Relaxed structures from a DFT study of Al(CH3)2Cl adsorbed on Al-terminated Al3Ti(110) precovered with 8.6 Br per nm²

They can include metastable forms and reference structures, such as a clean host or a free molecule. Learned potentials proposed many of the starting structures, and made any amorphous part.

A slab (Al66Br12Ti18), relaxed in rev-vdW-DF2 with the first 48 atoms held:
96
Lattice="10.842 0 0 -2.7105 12.9145 0 0 0 25" pbc="T T F"
Al 1.355 2.152 6
Al 4.066 2.152 6
Al 6.776 2.152 6
Al 9.487 2.152 6
Al -1.355 6.457 6
Al 1.355 6.457 6
Al 4.066 6.457 6
Al 6.776 6.457 6
Al -1.355 10.762 6
Al 1.355 10.762 6
Al 4.066 10.762 6
Al 6.776 10.762 6
Al 0 0 7.355
Ti 2.711 0 7.355
Al 5.421 0 7.355
Ti 8.132 0 7.355
Ti 0 4.305 7.355
Al 2.71 4.305 7.355
Ti 5.421 4.305 7.355
Al 8.132 4.305 7.355
Al 0 8.61 7.355
Ti 2.711 8.61 7.355
Al 5.421 8.61 7.355
Ti 8.131 8.61 7.355
Al 1.355 2.152 8.71
Al 4.066 2.152 8.71
Al 6.776 2.152 8.71
Al 9.487 2.152 8.71
Al -1.355 6.457 8.71
Al 1.355 6.457 8.71
Al 4.066 6.457 8.71
Al 6.776 6.457 8.71
Al -1.355 10.762 8.71
Al 1.355 10.762 8.71
Al 4.066 10.762 8.71
Al 6.776 10.762 8.71
Ti 0 0 10.066
Al 2.711 0 10.066
Ti 5.421 0 10.066
Al 8.132 0 10.066
Al 0 4.305 10.066
Ti 2.71 4.305 10.066
Al 5.421 4.305 10.066
Ti 8.132 4.305 10.066
Ti 0 8.61 10.066
Al 2.711 8.61 10.066
Ti 5.421 8.61 10.066
Al 8.131 8.61 10.066
Al 1.38 2.157 11.439
Al 4.09 2.171 11.362
Al 9.472 2.155 11.394
Al -1.344 6.45 11.402
Al 1.376 6.461 11.381
Al 4.043 6.483 11.365
Al 6.761 6.466 11.377
Al -1.374 10.72 11.426
Al 1.342 10.744 11.385
Al 4.072 10.762 11.399
Al 6.766 10.757 11.524
Al 6.776 2.173 11.563
Ti 5.383 4.357 12.741
Ti 8.146 8.572 12.727
Ti -0.021 4.32 12.798
Al 2.701 4.305 12.811
Al 5.407 8.545 12.816
Ti 2.72 8.621 12.78
Ti -0.005 12.872 12.805
Ti 5.397 12.904 12.815
Al 5.416 0.022 12.907
Al 8.14 4.402 12.902
Al 0.007 8.628 12.863
Al 8.111 12.88 12.945
Al 3.996 2.139 13.925
Al 1.248 6.386 13.998
Al 4.126 6.402 14.015
Al 9.346 2.127 14.059
Al 1.184 2.196 14.102
Al 6.783 6.49 14.104
Al 4.149 10.727 14.086
Al -1.189 10.83 14.149
Al 1.475 10.753 14.092
Al 9.455 6.559 14.182
Al 7.024 1.021 15.088
Al 6.458 11.911 15.078
Br 7.846 9.603 15.163
Br 5.546 3.339 15.286
Br 2.654 0.991 15.708
Br 1 4.146 15.705
Br 2.617 7.551 15.665
Br 8.678 2.724 16.317
Br 0.358 10.404 16.251
Br 6.085 6.627 16.379
Br 4.779 10.214 16.376
Br -1.066 6.803 16.501
Br 5.922 0.339 17.015
Br 7.647 12.559 16.97

A slab (Al66Br12Ti18), relaxed in rev-vdW-DF2 with the first 48 atoms held:
96
Lattice="10.842 0 0 -2.7105 12.9145 0 0 0 25" pbc="T T F"
Al 1.355 2.152 6
Al 4.066 2.152 6
Al 6.776 2.152 6
Al 9.487 2.152 6
Al -1.355 6.457 6
Al 1.355 6.457 6
Al 4.066 6.457 6
Al 6.776 6.457 6
Al -1.355 10.762 6
Al 1.355 10.762 6
Al 4.066 10.762 6
Al 6.776 10.762 6
Al 0 0 7.355
Ti 2.711 0 7.355
Al 5.421 0 7.355
Ti 8.132 0 7.355
Ti 0 4.305 7.355
Al 2.71 4.305 7.355
Ti 5.421 4.305 7.355
Al 8.132 4.305 7.355
Al 0 8.61 7.355
Ti 2.711 8.61 7.355
Al 5.421 8.61 7.355
Ti 8.131 8.61 7.355
Al 1.355 2.152 8.71
Al 4.066 2.152 8.71
Al 6.776 2.152 8.71
Al 9.487 2.152 8.71
Al -1.355 6.457 8.71
Al 1.355 6.457 8.71
Al 4.066 6.457 8.71
Al 6.776 6.457 8.71
Al -1.355 10.762 8.71
Al 1.355 10.762 8.71
Al 4.066 10.762 8.71
Al 6.776 10.762 8.71
Ti 0 0 10.066
Al 2.711 0 10.066
Ti 5.421 0 10.066
Al 8.132 0 10.066
Al 0 4.305 10.066
Ti 2.71 4.305 10.066
Al 5.421 4.305 10.066
Ti 8.132 4.305 10.066
Ti 0 8.61 10.066
Al 2.711 8.61 10.066
Ti 5.421 8.61 10.066
Al 8.131 8.61 10.066
Al 1.38 2.159 11.437
Al 4.09 2.171 11.362
Al 9.473 2.155 11.395
Al -1.346 6.45 11.402
Al 1.375 6.46 11.38
Al 4.043 6.484 11.365
Al 6.759 6.465 11.377
Al -1.375 10.719 11.426
Al 1.342 10.745 11.384
Al 4.071 10.761 11.4
Al 6.766 10.757 11.521
Al 6.777 2.172 11.561
Ti 5.383 4.357 12.743
Ti 8.144 8.573 12.728
Ti -0.02 4.32 12.795
Al 2.703 4.306 12.809
Al 5.406 8.55 12.817
Ti 2.719 8.622 12.78
Ti -0.007 12.872 12.805
Ti 5.398 12.903 12.815
Al 5.415 0.023 12.908
Al 8.141 4.402 12.901
Al 0.005 8.63 12.864
Al 8.109 12.877 12.947
Al 3.994 2.137 13.927
Al 1.25 6.387 13.996
Al 4.129 6.404 14.014
Al 9.345 2.123 14.059
Al 1.18 2.195 14.096
Al 6.787 6.491 14.102
Al 4.146 10.734 14.09
Al 1.474 10.754 14.091
Al 9.458 6.562 14.183
Al -1.19 10.827 14.15
Al 7.023 1.011 15.088
Al 6.457 11.911 15.079
Br 7.841 9.606 15.165
Br 5.541 3.34 15.286
Br 2.645 0.993 15.71
Br 0.998 4.152 15.697
Br 2.62 7.546 15.667
Br 0.357 10.404 16.25
Br 8.677 2.728 16.313
Br 6.089 6.631 16.378
Br 4.772 10.212 16.378
Br -1.067 6.801 16.503
Br 5.916 0.341 17.017
Br 7.639 12.557 16.978

A slab (Al66Br12Ti18), relaxed in rev-vdW-DF2 with the first 48 atoms held:
96
Lattice="10.842 0 0 -2.7105 12.9145 0 0 0 25" pbc="T T F"
Al 1.355 2.152 6
Al 4.066 2.152 6
Al 6.776 2.152 6
Al 9.487 2.152 6
Al -1.355 6.457 6
Al 1.355 6.457 6
Al 4.066 6.457 6
Al 6.776 6.457 6
Al -1.355 10.762 6
Al 1.355 10.762 6
Al 4.066 10.762 6
Al 6.776 10.762 6
Al 0 0 7.355
Ti 2.711 0 7.355
Al 5.421 0 7.355
Ti 8.132 0 7.355
Ti 0 4.305 7.355
Al 2.71 4.305 7.355
Ti 5.421 4.305 7.355
Al 8.132 4.305 7.355
Al 0 8.61 7.355
Ti 2.711 8.61 7.355
Al 5.421 8.61 7.355
Ti 8.131 8.61 7.355
Al 1.355 2.152 8.71
Al 4.066 2.152 8.71
Al 6.776 2.152 8.71
Al 9.487 2.152 8.71
Al -1.355 6.457 8.71
Al 1.355 6.457 8.71
Al 4.066 6.457 8.71
Al 6.776 6.457 8.71
Al -1.355 10.762 8.71
Al 1.355 10.762 8.71
Al 4.066 10.762 8.71
Al 6.776 10.762 8.71
Ti 0 0 10.066
Al 2.711 0 10.066
Ti 5.421 0 10.066
Al 8.132 0 10.066
Al 0 4.305 10.066
Ti 2.71 4.305 10.066
Al 5.421 4.305 10.066
Ti 8.132 4.305 10.066
Ti 0 8.61 10.066
Al 2.711 8.61 10.066
Ti 5.421 8.61 10.066
Al 8.131 8.61 10.066
Al 1.343 2.123 11.368
Al 4.08 2.122 11.362
Al 6.78 2.121 11.399
Al 9.491 2.127 11.399
Al 6.766 6.402 11.419
Al 9.491 6.402 11.42
Al -1.376 10.789 11.428
Al 1.375 10.803 11.38
Al 4.085 10.805 11.426
Al 6.776 10.78 11.362
Al 1.353 6.482 11.536
Al 4.069 6.477 11.543
Al 2.724 4.092 12.737
Ti 0.015 4.247 12.718
Ti 5.424 4.235 12.728
Ti 2.712 0.018 12.777
Ti 8.137 0.024 12.803
Al -0.029 8.618 12.829
Ti 8.126 8.566 12.83
Ti 2.722 8.674 12.757
Al 5.453 8.651 12.81
Al -0.001 0.004 12.865
Al 5.42 0.021 12.914
Al 8.142 4.234 12.899
Al 6.81 10.762 13.954
Al 1.355 2.135 14.095
Al 4.088 2.137 14.105
Al -1.301 6.439 14.09
Al 6.75 6.442 14.082
Al 1.343 10.731 14.061
Al -1.294 10.791 14.095
Al 6.784 2.144 14.172
Al 9.522 2.156 14.17
Al 3.979 10.775 14.168
Al 1.368 7.805 14.902
Al 4.057 7.835 14.897
Br 0.672 5.293 15.138
Br 4.793 5.326 15.163
Br 8.118 9.345 15.632
Br 5.64 12.017 15.696
Br -0.957 12.419 15.844
Br 2.749 2.715 16.148
Br 8.151 5.907 16.119
Br 2.352 11.316 16.19
Br 6.297 2.052 16.474
Br 9.923 2.221 16.496
Br 0.539 8.267 17.009
Br 4.788 8.395 17.013

A slab (Al67Br12C2ClH6Ti18), relaxed in rev-vdW-DF2 with the first 48 atoms held:
106
Lattice="10.842 0 0 -2.7105 12.9145 0 0 0 30" pbc="T T F"
Al 1.355 2.152 6
Al 4.066 2.152 6
Al 6.776 2.152 6
Al 9.487 2.152 6
Al -1.355 6.457 6
Al 1.355 6.457 6
Al 4.066 6.457 6
Al 6.776 6.457 6
Al -1.355 10.762 6
Al 1.355 10.762 6
Al 4.066 10.762 6
Al 6.776 10.762 6
Al 0 0 7.355
Ti 2.711 0 7.355
Al 5.421 0 7.355
Ti 8.132 0 7.355
Ti 0 4.305 7.355
Al 2.71 4.305 7.355
Ti 5.421 4.305 7.355
Al 8.132 4.305 7.355
Al 0 8.61 7.355
Ti 2.711 8.61 7.355
Al 5.421 8.61 7.355
Ti 8.131 8.61 7.355
Al 1.355 2.152 8.71
Al 4.066 2.152 8.71
Al 6.776 2.152 8.71
Al 9.487 2.152 8.71
Al -1.355 6.457 8.71
Al 1.355 6.457 8.71
Al 4.066 6.457 8.71
Al 6.776 6.457 8.71
Al -1.355 10.762 8.71
Al 1.355 10.762 8.71
Al 4.066 10.762 8.71
Al 6.776 10.762 8.71
Ti 0 0 10.066
Al 2.711 0 10.066
Ti 5.421 0 10.066
Al 8.132 0 10.066
Al 0 4.305 10.066
Ti 2.71 4.305 10.066
Al 5.421 4.305 10.066
Ti 8.132 4.305 10.066
Ti 0 8.61 10.066
Al 2.711 8.61 10.066
Ti 5.421 8.61 10.066
Al 8.131 8.61 10.066
Al 4.041 2.14 11.396
Al 6.772 2.147 11.378
Al 9.497 2.191 11.435
Al 1.373 6.449 11.358
Al 4.092 6.413 11.406
Al 9.474 6.481 11.366
Al 4.048 10.732 11.372
Al -1.345 10.774 11.43
Al 6.759 10.778 11.4
Al 1.351 2.159 11.543
Al 6.783 6.451 11.529
Al 1.363 10.755 11.552
Ti 5.378 4.279 12.745
Ti -0.059 4.366 12.747
Ti 2.746 8.547 12.735
Ti 8.13 8.618 12.724
Ti 8.14 0.026 12.81
Al 8.107 4.239 12.818
Al 2.692 4.375 12.801
Al -0.017 8.591 12.846
Ti 0.001 12.908 12.836
Al 0.017 0.027 12.948
Al 5.429 8.604 12.883
Al 2.708 12.895 12.905
Al 4.09 10.782 13.94
Al 1.232 6.466 14.04
Al 9.377 6.456 14.028
Al 6.95 10.67 14.005
Al 3.962 2.195 14.075
Al 6.641 2.173 14.079
Al 3.909 6.544 14.13
Al -1.246 10.722 14.146
Al 9.305 2.057 14.188
Al 1.683 1 15.11
Al 7.302 7.822 15.13
Al 1.12 11.919 15.067
Br 0.231 3.373 15.184
Br 5.752 5.398 15.178
Br 2.487 9.607 15.275
Br 5.548 11.816 15.695
Br 2.29 6.24 16.246
Br 7.747 2.495 16.253
Br 3.352 2.704 16.365
Br -0.701 10.11 16.413
Br 8.991 6.404 16.477
Br 0.46 0.394 16.99
Br 5.98 8.541 16.965
Br 2.177 12.543 17.036
Cl 5.81 5.048 18.638
H 3.371 7.601 19.045
Al 5.877 7.08 19.368
H 8.446 7.295 19.477
C 4.131 7.851 19.802
H 4.17 8.948 19.895
C 7.602 7.655 20.084
H 7.673 8.753 20.145
H 3.768 7.456 20.765
H 7.746 7.261 21.103

A slab (Al67Br12C2ClH6Ti18), relaxed in rev-vdW-DF2 with the first 48 atoms held:
106
Lattice="10.842 0 0 -2.7105 12.9145 0 0 0 30" pbc="T T F"
Al 1.355 2.152 6
Al 4.066 2.152 6
Al 6.776 2.152 6
Al 9.487 2.152 6
Al -1.355 6.457 6
Al 1.355 6.457 6
Al 4.066 6.457 6
Al 6.776 6.457 6
Al -1.355 10.762 6
Al 1.355 10.762 6
Al 4.066 10.762 6
Al 6.776 10.762 6
Al 0 0 7.355
Ti 2.711 0 7.355
Al 5.421 0 7.355
Ti 8.132 0 7.355
Ti 0 4.305 7.355
Al 2.71 4.305 7.355
Ti 5.421 4.305 7.355
Al 8.132 4.305 7.355
Al 0 8.61 7.355
Ti 2.711 8.61 7.355
Al 5.421 8.61 7.355
Ti 8.131 8.61 7.355
Al 1.355 2.152 8.71
Al 4.066 2.152 8.71
Al 6.776 2.152 8.71
Al 9.487 2.152 8.71
Al -1.355 6.457 8.71
Al 1.355 6.457 8.71
Al 4.066 6.457 8.71
Al 6.776 6.457 8.71
Al -1.355 10.762 8.71
Al 1.355 10.762 8.71
Al 4.066 10.762 8.71
Al 6.776 10.762 8.71
Ti 0 0 10.066
Al 2.711 0 10.066
Ti 5.421 0 10.066
Al 8.132 0 10.066
Al 0 4.305 10.066
Ti 2.71 4.305 10.066
Al 5.421 4.305 10.066
Ti 8.132 4.305 10.066
Ti 0 8.61 10.066
Al 2.711 8.61 10.066
Ti 5.421 8.61 10.066
Al 8.131 8.61 10.066
Al 4.073 2.151 11.366
Al 9.482 2.157 11.415
Al -1.342 6.464 11.414
Al 1.369 6.48 11.367
Al 4.044 6.491 11.396
Al 6.755 6.474 11.359
Al -1.359 10.7 11.415
Al 1.352 10.728 11.387
Al 4.079 10.764 11.406
Al 6.763 10.751 11.529
Al 1.366 2.138 11.563
Al 6.779 2.17 11.551
Ti -0.004 4.315 12.699
Ti 5.377 4.35 12.743
Ti 8.152 8.568 12.739
Ti 8.154 0.027 12.842
Al 2.714 4.338 12.816
Al 5.409 8.534 12.811
Ti 2.719 8.608 12.802
Ti 0.023 12.855 12.767
Al 5.44 0.04 12.926
Al 8.136 4.374 12.851
Al 0.001 8.609 12.861
Al 8.126 12.815 12.885
Al 3.91 2.171 13.904
Al 1.216 6.348 13.959
Al 6.832 6.467 14.041
Al 9.514 2.267 14.092
Al 4.175 6.408 14.109
Al 4.178 10.741 14.093
Al -1.184 10.812 14.131
Al 1.486 10.781 14.089
Al 9.472 6.431 14.216
Al 1.087 3.457 14.895
Al 7.095 1.063 15.119
Al 6.491 11.931 15.091
Br 7.852 9.587 15.181
Br 5.535 3.287 15.263
Br 2.306 1.11 15.364
Br 2.516 7.578 15.609
Br 5.888 6.646 16.25
Br 0.334 10.468 16.242
Br 8.678 2.74 16.377
Br 4.764 10.212 16.377
Br -1.194 6.643 16.544
Br 5.836 0.327 16.938
Br 7.64 12.54 17.018
Br 1.6 4.131 17.069
H 5.632 4.339 18.274
H 4.737 2.83 18.604
C 4.981 3.829 18.998
Cl 3.435 6.961 18.999
Al 3.377 4.854 19.432
H 5.574 3.671 19.915
H 0.979 4.796 20.363
H 1.736 3.188 20.503
C 1.918 4.27 20.587
H 2.166 4.481 21.641

A slab (Al66Br12Ti18), relaxed in rev-vdW-DF2 with the first 48 atoms held:
96
Lattice="10.842 0 0 -2.7105 12.9145 0 0 0 30" pbc="T T F"
Al 1.355 2.152 6
Al 4.066 2.152 6
Al 6.776 2.152 6
Al 9.487 2.152 6
Al -1.355 6.457 6
Al 1.355 6.457 6
Al 4.066 6.457 6
Al 6.776 6.457 6
Al -1.355 10.762 6
Al 1.355 10.762 6
Al 4.066 10.762 6
Al 6.776 10.762 6
Al 0 0 7.355
Ti 2.711 0 7.355
Al 5.421 0 7.355
Ti 8.132 0 7.355
Ti 0 4.305 7.355
Al 2.71 4.305 7.355
Ti 5.421 4.305 7.355
Al 8.132 4.305 7.355
Al 0 8.61 7.355
Ti 2.711 8.61 7.355
Al 5.421 8.61 7.355
Ti 8.131 8.61 7.355
Al 1.355 2.152 8.71
Al 4.066 2.152 8.71
Al 6.776 2.152 8.71
Al 9.487 2.152 8.71
Al -1.355 6.457 8.71
Al 1.355 6.457 8.71
Al 4.066 6.457 8.71
Al 6.776 6.457 8.71
Al -1.355 10.762 8.71
Al 1.355 10.762 8.71
Al 4.066 10.762 8.71
Al 6.776 10.762 8.71
Ti 0 0 10.066
Al 2.711 0 10.066
Ti 5.421 0 10.066
Al 8.132 0 10.066
Al 0 4.305 10.066
Ti 2.71 4.305 10.066
Al 5.421 4.305 10.066
Ti 8.132 4.305 10.066
Ti 0 8.61 10.066
Al 2.711 8.61 10.066
Ti 5.421 8.61 10.066
Al 8.131 8.61 10.066
Al 4.04 2.144 11.387
Al 6.772 2.147 11.371
Al 9.498 2.183 11.429
Al 1.373 6.446 11.354
Al 4.09 6.411 11.418
Al -1.359 6.483 11.373
Al 4.054 10.723 11.38
Al -1.349 10.78 11.415
Al 6.768 10.777 11.391
Al 1.352 2.163 11.538
Al 6.8 6.459 11.544
Al 1.364 10.751 11.548
Ti -0.069 4.35 12.747
Ti 2.744 8.531 12.739
Ti 8.166 8.632 12.747
Ti 8.143 0.012 12.8
Al 8.098 4.204 12.81
Ti 5.375 4.282 12.772
Al 2.682 4.375 12.798
Al -0.004 8.576 12.846
Ti -0.004 12.908 12.819
Al 0.009 0.009 12.934
Al 5.434 8.61 12.899
Al 2.729 12.895 12.857
Al 1.2 6.436 14.034
Al 9.275 6.404 14.032
Al 6.931 10.654 13.992
Al 4.03 10.769 13.952
Al 3.944 2.183 14.057
Al 6.633 2.155 14.074
Al -1.198 10.753 14.13
Al 9.291 2.032 14.17
Al 3.915 6.566 14.189
Al 1.246 12.004 14.942
Al 1.679 0.967 15.097
Br 0.215 3.323 15.188
Br 5.705 5.336 15.18
Br 2.378 9.584 15.275
Al 8.015 8.347 15.491
Br 5.501 11.758 15.705
Br 2.262 6.221 16.25
Br 7.701 2.436 16.273
Br 3.349 2.671 16.361
Br 9.132 6.231 16.503
Br -1.081 9.828 16.516
Br 0.49 0.303 16.977
Br 6.233 8.467 16.986
Br 1.928 12.406 17.116
